Task: estimate the rev-vdW-DF2 result for the band of the symmetric In-O stretch of OH bonded to In (mixed with the bend of OH bonded to In and Si; one mode per cell) at the reacting site before the step In-O-H* + HfCl4 → In-O-HfCl3* + HCl (earlier: InMe3 binds at O-H and loses Me as CH4, then H2O replaces the grafted group's Me with OH, releasing CH4 (twice)) on α-cristobalite SiO₂(101) surface with 4.9 single silanol groups per nm² (in-plane cell area of 1.6 nm²) (remark: not checked against measurements; less sure, as it couples to atoms that were held).
Answer: infrared intensity (per cell, field normal to the surface) 6.8 km/mol

Q: What does rev-vdW-DF2 give for the band of the N-H stretch of hydrogen-bonded NH bonded to two B and Si (one mode per cell) at the reacting site after the step N-H* + B2H6 → N-B2H5* + H2 on (0001) surface of β-Si₃N₄ bearing 6.0 NH₂ and 6.0 NH per square nanometer (in-plane cell area of 1.5 nm²) (remark: not checked against measurements; the product may have lower forms)?
A: The infrared intensity (per cell, field normal to the surface) is 73 km/mol.

Task: estimate the PBEsol result for the band of the bend of SiH bonded to three Si (mixed with the bend of SiH bonded to Ge and two Si; one mode per cell) beside the reacting site before the step SiH2Cl2(g) → SiHCl2* + H* (at two bonded surface atoms (bare Ge and bare Ge)) on otherwise hydrogen-terminated Si(110) surface (in-plane cell area of 1.3 nm²) (remark: not checked against measurements).
Answer: infrared intensity (per cell, field normal to the surface) 0.0 km/mol

Q: What does PBEsol give for the band of the skeletal bend at CH bonded to two C and N (mixed with the skeletal bend at N bonded to two C and Ru; rock of CH3 bonded to C; the 3rd highest in wavenumber of 3 such; one mode per cell) at the reacting site after the step SiH3(NiPr2) → SiH3* + NiPr2* on uncovered (0001) face of ruthenium (in-plane cell area of 1.0 nm²) (remark: not checked against measurements; the product may have lower forms)?
A: The infrared intensity (per cell, field normal to the surface) is 0.0 km/mol.